Computed values

| Formula | Space group | System | Method | Remark | Result |
|---|---|---|---|---|---|
| Ba2CuPd3Zn4 | C222 | +1% uniaxial strain along [100] | PBEsol | - | electronic DOS in a window of about ±0.2 eV centered on the Fermi energy 0.453 states/eV per atom; strain-induced change in total energy 0.139 meV/atom; uniaxial stress (tension positive) 0.266 GPa |
| Cu3In4Sn | P4mm | - | rSCAN | doubtful | electronic DOS in a window of about ±0.2 eV centered on the Fermi energy 0.328 states/eV per atom |